DFT results

SevenNet-0 (machine-learned potential) gives Sc6CoIr3Sn2 [I4mm] a G_VRH of 26.23 GPa, a VRH Young's modulus of 72.73 GPa, an ω_max(Γ) of the simulation cell of 213.4 cm⁻¹, an excess enthalpy over a mechanical mixture of P4/mmm Sc₃Ir₂Sn and P4/mmm Sc₃Co₂Sn of -1.954 meV/atom, a Voigt-Reuss-Hill Poisson ratio ν_VRH of 0.387 and a longitudinal wave speed cL in a polycrystal of 4.106 km s⁻¹.
r2SCAN gives HfNbC [Fmmm, orthorhombic] a V/N of 13.8 A^3/atom.